formula; functional; remark; closest Si(ads)–Ti(surf) contact [Å]; shortest silicon-silicon bond from adsorbate to surface [Å]; largest Br-Si bond length inside the adsorbate [Å]
SiBr2 adsorbed on Si-terminated C54-TiSi2(111); rev-vdW-DF2; some starts fell apart, so it may be short-lived; 2.49; 2.54; 2.29